Simulation summary

Within PET-MAD-S 1.6 (machine-learned potential), PaRu2In (Fm-3m) (-1.6% biaxial strain in the (001) plane) (remark: without LO-TO splitting) is found to have a top optical phonon of 170 cm-1.
Within PBEsol, monoclinic Ag₂Mn₂AsS₆ (C2/m) (↑↓↑↓ spin stacking of (001) planes) is found to have a net moment of 0.00 μB/atom.
La3Cu2Li4 (C2/m) was studied in r²SCAN+SOC (remark: doubtful: it includes the strain energy of another functional's geometry), where its energy of formation equals 0.02 eV/atom.
Within HSE06, Zr2IrAu (Pmc21) (on the lattice of Zr2NiAu) is found to have a calculated band gap of 0.00 eV.
hexagonal potassium hexafluorouranate(IV) (P6̄2m) was studied in PBEsol+U, where its largest spin moment on one atom equals 2.008 μB.
Within r2SCAN, MoCo4Al5 (P4/mmm) is found to have a lattice constant a of 2.818 Å, a lattice constant c of 15.10 Å, a density of 6.461 g/cm³, a mean distance to the nearest neighbour of 2.467 Å, a shortest distance from Mo to its first shell of neighbours of 2.766 Å and a longest distance from Mo to its first shell of neighbours of 2.818 Å.
Within HSE06, Cr2MoMnO8 (Cm) (remark: doubtful) is found to have a calculated band gap of 0.38 eV.
orthorhombic Zn₂PN₃ (Cmc2₁) (+1.2% strain applied along the [100] axis) was studied in HSE06, where its calculated smallest direct gap equals 5.002 eV, its hole mass (harmonic mean over directions) equals 0.825 m_e, its energy relative to the unstrained cell equals 1.338 meV/atom and its uniaxial stress, positive in tension equals 3.437 GPa.
tetragonal CaBa₂F₆ (I4/mmm) was studied in PET-MAD-S 1.6 (machine-learned potential), where its elastic constant C11 equals 130.2 GPa, its elastic constant C12 equals 4.57 GPa, its elastic constant C13 equals 42.96 GPa, its elastic constant C33 equals 48.80 GPa and its elastic constant C44 equals -78.31 GPa.
Within HSE06+D3(BJ), C4HN5 (P21/c) (+1.5% uniaxial strain along [100], other dimensions held) is found to have a calculated smallest direct gap of 5.226 eV.
Within PBEsol, tetragonal NiCaO₂ (P4/mmm) (remark: doubtful: two programs disagree under PBEsol) is found to have a reflectance at 589 nm of 16.15 %, a refractive index at 589 nm of 1.404 and an extinction coefficient at 589 nm of 0.958.
tetragonal AlGa₂Co₃ (I4/mmm) (I4/mmm-ordered, unlike-pair fraction 67%) was studied in PBEsol, where its volume equals 11.4 Å³/atom.
monoclinic C₂H₈BrN (C2/m) was studied in rVV10, where its mean electron mass equals 0.93 m_e.
Within WC, orthorhombic CoY (Cmcm) (same cell size and shape as YAl) is found to have a net moment of 0.35 μB/atom. Experimentally, CoY (amorphous) has a saturation moment per atom of 0.3 μB (film, 4.2 K).
Within HSE06, orthorhombic IrFe₅ (Amm2) is found to have a density of states within about 0.2 eV of the Fermi level of 0.458 states/eV per atom and a spin polarisation near the Fermi level of -38.12 %.
Within optB86b-vdW+U, orthorhombic CrSiO₃ (Pmma) (moments aligned in the same direction) is found to have a volume of 12.2 Å³/atom.
trigonal AlScSi₂ (P3̄m1) was studied in MACE-MPA-0 (machine-learned potential), where its volume equals 18.0 Å³/atom.
Y3TaO7 (Cmcm) was studied in PBEsol, where its hole mass (harmonic mean over directions) equals 1.734 m_e.
cubic Zn₂YAl (Fm3̄m) was studied in WC, where its calculated band gap equals 0.00 eV.
Within HSE06+D3(BJ), orthorhombic In₂B₃N₄As (Imm2) is found to have a density of states within about 0.2 eV of the Fermi level of 0.103 states/eV per atom.
Co2NiCu (P21/m) (+3% uniaxial strain along [100]) was studied in EAM (force field), where its volume equals 11.4 Å³/atom.
Ga5Bi2AsSb2 (I-4m2) was studied in MS1, where its volume equals 28.9 Å³/atom.
Within GW (G₀W₀@HSE06), CdZrSi2O7 (C2) (-1.5% uniaxial strain along [100]) is found to have a calculated smallest direct gap of 6.582 eV.
monoclinic Sb₇PS₁₂ (Pm) was studied in SevenNet-0+D3(BJ) (machine-learned potential), where its energy of formation equals -0.35 eV/atom.
HfSnPt2S8 (P2/m) was studied in r²SCAN+rVV10, where its lattice constant a equals 6.237 Å, its lattice constant b equals 3.587 Å, its lattice constant c equals 11.22 Å, its density equals 6.245 g/cm³, its mean distance to the nearest neighbour equals 2.467 Å and its β of the conventional cell equals 90.61 °.
monoclinic magnesium orthogermanate (C2/m) was studied in CAM-B3LYP, where its onset of strong absorption (10 per μm) equals 8.968 eV, its reflectance at 589 nm equals 5.701 %, its refractive index at 589 nm equals 1.627, its extinction coefficient at 589 nm equals 0.000, its refractive index at 193 nm equals 1.730 and its extinction coefficient at 193 nm equals 0.000. In experiments on Mg2GeO4 (spinel, Fd-3m), the refractive index is 1.768 (at 589 nm).
Within r²SCAN+rVV10, hexagonal Ni₂ZrSb (P6₃/mmc) is found to have a density of states within about 0.2 eV of the Fermi level of 0.709 states/eV per atom.
U2Ir2Sn (P4/mbm) was studied in r2SCAN, where its net moment equals 0.67 μB/atom.
MoReSe4 (P-6m2) was studied in mBEEF (remark: doubtful: it includes the strain energy of another functional's geometry), where its energy of formation equals -0.24 eV/atom.
ZrTaSTe3 (P3m1) (-1.5% biaxial strain in the (0001) plane) was studied in rVV10, where its volume equals 26.9 Å³/atom.
Within HSE06, monoclinic Ag₂SrGeS₂Se₂ (C2) is found to have a volume of 24.5 Å³/atom.
monoclinic ordered Sn₀.₅Ge₀.₅Se (Pm) (+1.5% strain applied along the [010] axis) was studied in r²SCAN+rVV10, where its hole mass (harmonic mean over directions) equals 0.327 m_e, its energy relative to the unstrained cell equals 0.864 meV/atom and its uniaxial stress, positive in tension equals 0.760 GPa.